According to HSE06, a gallium dangling bond back-bonded to three N atoms with an F atom added, near the interface of Si3N4 on the polar faces of GaN (0.6 Å into the GaN from its (0001) gallium-face interface with Si3N4 (interface 1)) (remark: one site in one model; a metastable level; the glass itself may hold the carrier; a lower structure may be missing; the passivant also bonds to other atoms; involves a charge at which the stack's own anions bond to each other; the carrier is trapped on other atoms nearby; this method missed its lab check) has a transition level above valence band of GaN (+2/+1) of 0.75 eV and a transition level above valence band of GaN (+2/0) of 0.69 eV.